Computed values

- gaseous PH2Et, name: ethylphosphine: PBE0-D3(BJ)//ωB97X-D3(BJ) IP_vert 9.31 eV
- gaseous Ga(OSiH3), name: (siloxo)gallium: r2SCAN-D4//ωB97X-D3(BJ) (remark: not checked against measurements) IP_vert 9.86 eV, adiabatic ionisation potential (AIP) 9.50 eV